InAlAs2 (space group P-3m1), Sn atom occupying an As lattice site, 25% Sn-doped
functional: r²SCAN
density of states within about 0.4 eV of the Fermi level: 0.295 states/eV per atom

Ti4NbN5 (space group I4/m), (100) surface, 6.8 Å film
functional: r²SCAN
work function: 2.9 eV